crystal	space group	case	theory	remark	result
Ti4 cluster on Mo(110)	-	lowest heaped or upright form	r²SCAN+rVV10	-	shortest intracluster Ti–Ti distance 2.74 angstrom; minimum distance to surface Mo atoms 2.56 angstrom; cluster net charge from Bader analysis 1.97 e; Σm_Hirshfeld over the cluster atoms (spin only) 4.4 μ_B; adhesion energy relative to the free cluster frozen in its supported geometry (positive = bound) 11.45 eV
amorphous indium zinc oxide with an atomic In:Zn ratio of 1:1	-	O atom (bonded to 1 In and 3 Zn; 3.38 Å from the defect) at an O vacancy (charge +2; the missing O was bonded to 3 In; nearest metals In at 1.9 Å, In at 2.1 Å, In at 2.6 Å, Zn at 2.9 Å and Zn at 3.3 Å)	LAK on r²SCAN geometries	such values missed their lab check; a learned potential made the glass	¹⁷O QCC (C_Q) -2.03 MHz
4H-silicon carbide	#186	point defect B_{C}, 4H polytype, charge 0, spin 1/2, on the quasi-cubic site of C, about C1 symmetry, nucleus: Si with 3 C at 1.89 to 1.90 Å and 1 B at 1.92 Å, 1.92 Å from the atom with the most spin, mean of 2 alike	DD-PBE0 on HSE06 geometries	-	net unpaired spin inside the atomic Voronoi polyhedron 0.003 electrons
AlN	P63mc	slip by 1/3[1-100] on (0001), in the glide set, under 3% tensile strain along the plane's normal, counting the work against that constant stress	r²SCAN	not checked against measurements	unstable stacking fault energy γ_usf with relaxation only normal to the slip plane 2256 mJ/m²; fractional slip displacement at the energy maximum, relaxed only along the plane normal 0.5; ideal shear strength (atoms relaxed only normal to the slip plane) 39.35 GPa; generalized stacking fault energy (GSFE) at the end of the slip path, relaxed only normal to the fault plane 145 mJ/m²
SiH3N(CH3)2(ads) → SiH2N(CH3)2(ads) + H(ads) on hexagonal MoSi2(10-11) (Si termination)	-	-	harmonic transition-state theory on r²SCAN+rVV10//rev-vdW-DF2	the same calculation in rev-vdW-DF2 missed its lab check on barriers	log₁₀ of the forward rate constant kf (s⁻¹) at 200 °C 6.9; log₁₀ of the forward rate constant kf (s⁻¹) at 300 °C 7.6; log₁₀ of the forward rate constant kf (s⁻¹) at 400 °C 8.2; log10 of the reactive sticking coefficient at 300 °C -3.8
atomic N adsorbed on bare θ-TaN(0001), ending in Ta	-	coverage 1.12 per nm²	vdW-DF2	the surface is metastable, as it has a lower form	shortest bond length between an N atom of the adsorbate and an Ta atom of the surface 2.06 angstrom
methylated amorphous SiO2 as a model for SiOCH, with 2.8 Si–CH3 nm⁻² and 1.4 OH nm⁻²	-	methoxytrimethylsilane adsorbed, 1.45 nm² cell	optB88-vdW//r²SCAN+rVV10	not checked against measurements; one patch of a glass that a learned potential made; the slab may have a lower form	non-dissociative adsorption energy (negative if bound) -1.08 eV
clean (100)-oriented TiN surface	-	reaction HfCp2Cl2 → Hf(C5H5)2Cl* + Cl* (HfCp2Cl2 = dichlorobis(cyclopentadienyl)hafnium), 1.16 nm² cell	RPBE//r²SCAN+rVV10	r2SCAN+rVV10 missed its lab check on barriers	activation barrier from the adsorbed state 0.95 eV; transition-state energy relative to the separated reactants 1.17 eV